DFT results

Formula	Space group	Case	Method	Result
ordered PdGe$_{0.5}$Si$_{0.5}$	P2$_{1}$, no. 4	lattice parameters set to Ni$_{2}$GeSi values	vdW-DF3-opt1	electronic density of states near the Fermi level (within about 0.2 eV) 0.259 states/eV per atom
BaPd2S4	P21/m	+1.6% biaxial strain in the (001) plane	PBEsol	computed energy band gap 0.89 eV
TiPdAu$_{6}$	C2/m, no. 12	uniaxial [100] strain of +1%	SevenNet-0 (machine-learned potential)	ΔE vs. the undeformed cell 0.248 meV/atom; uniaxial stress σ (positive in tension) 0.454 GPa
V3Mn4Ga	R-3m	-	MACE-MPA-0 (machine-learned potential)	frequency of the lowest Γ-point optical mode (negative values denote imaginary frequencies) 169.2 cm-1